Simulation summary

At the rev-vdW-DF2 level, AlH(N(CH3)2)2(ads) on CoAl(110) with Al/Co surface termination (remark: some starts fell apart, so it may be short-lived) shows a minimum adsorbate–surface Al–Co distance of 2.38 Å, a nearest-neighbour distance from adsorbate Al to surface Al of 2.63 Å, a minimum adsorbate–surface N–Al distance of 2.26 Å, a minimum adsorbate–surface H–Co distance of 1.54 Å, an internal Al-N bond length of the adsorbate of 1.90 Å and an internal C-N bond length of the adsorbate of 1.47 Å.